Calculated properties

## CH3OH* dissociation into CH3* and OH* on Cl-precovered Rh(211) (5.6 Cl/nm²), 1.07 nm² cell
harmonic transition-state theory on rev-vdW-DF2 results
remark: this method missed its lab check on clean surfaces' barriers
log10 of the forward rate constant in s⁻¹ (200 °C): -6.7
log10 of the forward rate constant in s⁻¹ (300 °C): -3.4
log10 of the forward rate constant in s⁻¹ (400 °C): -1.0
log10 of the backward rate constant in s⁻¹ (300 °C, per site at unit coverages): -1.8
log10 of the reaction probability per collision from the gas (300 °C, if the layer doesn't block it): -13.8

## CH3CH2OH* → CH2CH2OH* + H* on Mo(110) already carrying 10.7 × 10¹⁴ CO/cm², 1.12 nm² cell
harmonic transition-state theory on rev-vdW-DF2 results
remark: this method missed its lab check on clean surfaces' barriers; the barrier may be too high, as the path starts above the reactants' lowest state
log10 of the forward rate constant in s⁻¹ (200 °C): 1.7
log10 of the forward rate constant in s⁻¹ (300 °C): 3.5
log10 of the forward rate constant in s⁻¹ (400 °C): 4.8
log10 of the backward rate constant in s⁻¹ (300 °C, per site at unit coverages): 4.9
log10 of the reaction probability per collision from the gas (300 °C, if the layer doesn't block it): -10.8

## reaction Ir(MeCp)(cod)* → Ir(cyclo[C(CH2)CHCHCHCH])(cod)* + H* on Ir(111) precovered with 7.4 O per nm², 1.61 nm² cell, cod: 1,5-cyclooctadiene
harmonic transition-state theory on RPBE//rev-vdW-DF2 results
remark: includes a transfer of charge that depends on the cell, and is probably overstated; may be too fast, as any rise to the separated fragments isn't counted; the reactant is unbound in this method, so this means little
log10 of the forward rate constant in s⁻¹ (200 °C): -4.5
log10 of the forward rate constant in s⁻¹ (300 °C): -1.6
log10 of the forward rate constant in s⁻¹ (400 °C): 0.4

## dissociation of adsorbed HCOOH into adsorbed HCOO and H on O-precovered Ru(10-15) (8.9 O atoms per nm²), 1.35 nm² cell
harmonic transition-state theory on optB88-vdW//rev-vdW-DF2 results
remark: the same calculation in rev-vdW-DF2 missed its lab check on clean surfaces' barriers; the layer rearranges into a higher form than its reference, and a lower one may exist; the search may have missed a lower arrangement of the layer
log10 of the forward rate constant in s⁻¹ (200 °C): 5.3
log10 of the forward rate constant in s⁻¹ (300 °C): 6.7
log10 of the forward rate constant in s⁻¹ (400 °C): 7.7
log10 of the backward rate constant in s⁻¹ (300 °C, per site at unit coverages): 5.2